Simulation summary

We ran r2SCAN+rVV10 on BaAlGaTe₄ (barium aluminum gallium telluride) [P4̄2m] (remark: doubtful: it includes the strain energy of another functional's geometry) and found that its formation energy is -0.99 eV atom⁻¹.

When NbCu₃ intermetallic [P6₃/mmc] is calculated with BLYP (remark: doubtful: it includes the strain energy of another functional's geometry), the formation energy is 0.19 eV atom⁻¹.

When Zn₂GeSiP₄ [I4̄] is calculated with PBEsol+D3(BJ) (remark: doubtful: it includes the strain energy of another functional's geometry), the formation energy is -0.22 eV atom⁻¹.

When MgSnO₃ (magnesium tin oxide) [Pnma] is calculated with MACE-MPA-0 (machine-learned potential), the formation energy is -2.17 eV atom⁻¹.

When Co₂ScBSi [I4mm] is calculated with TM, the formation energy is -0.73 eV atom⁻¹.

When MgLaZnIn intermetallic [F4̄3m] is calculated with DFT-r2SCAN, the formation energy is -0.39 eV atom⁻¹.

We ran DFT (LDA) on ScAgS₂ (scandium silver sulfide) [C2] (remark: doubtful: it includes the strain energy of another functional's geometry) and found that its formation energy is -1.31 eV atom⁻¹.

When LaInN [P4/nmm] is calculated with r2SCAN+rVV10, the formation energy is -0.79 eV atom⁻¹.